DFT results

- ScNbO4 (Cmmm): PBEsol bulk modulus B 199 GPa
- Ruddlesden-Popper Sr2TiO4 (I4/mmm), +2% biaxial strain in the (110) plane: PBE (remark: doubtful) electron effective mass m* 0.64 m0
- tetragonal InScN2 (P4/mmm), +3% uniaxial strain along [001], other dimensions held: PBE lowest optical-branch frequency at the BZ center (negative for an imaginary mode) 59.56 cm-1
- WNbCN (P-6m2), on the lattice of HfNbCN: PBEsol average nearest-neighbor distance 2.145 Å, mean bond length between the W site and its 5 nearest neighbours 2.172 Å
- BaCr2O5 (C2/m): PBE+U max. atomic spin moment ms 2.920 μ_B
- t-HfO2, at 3 GPa: GW (G0W0@PBE) calculated smallest direct gap 6.503 eV; vs experiment: HfO2 (phase not stated) at ambient pressure: smallest direct gap = 5.9 eV
- orthorhombic Cd4PTe2Br (Pmm2), +1.6% uniaxial strain along [100]: PBE hole effective mass (harmonic mean over directions) 0.339 m0, strain energy per atom 1.120 meV per atom, σ_uniaxial (tensile > 0) 0.670 GPa
- TiGeO4 (Cmmm), on the lattice of SnGeO4: r2SCAN (remark: without LO-TO splitting) maximum zone-center phonon frequency (no LO-TO splitting) 738 cm-1
- tetragonal CaSrO2 (P4/mmm): PET-OMat-S (machine-learned potential) C44 62.05 GPa, VRH Poisson's ratio 0.224, vL (polycrystal) 6.512 km s⁻¹, transverse wave speed cT in a polycrystalline solid 3.883 km s⁻¹, ΘD (elastic) 507.7 K
- monoclinic Ti2SrBaO6 (Pm), -3% uniaxial strain along [100]: PBE (remark: doubtful) hole effective mass (harmonic mean over directions) 1.323 m0
- tetragonal TlNaI2 (P4/mmm): MACE-MPA-0 (machine-learned potential) cell volume per atom 37 Å^3/atom
- body-centered cubic Ta: revPBE electronic density of states near the Fermi level (within about 0.2 eV) 1.349 states/eV per atom, Fermi velocity averaged over the Fermi surface 5.867 10⁵ m/s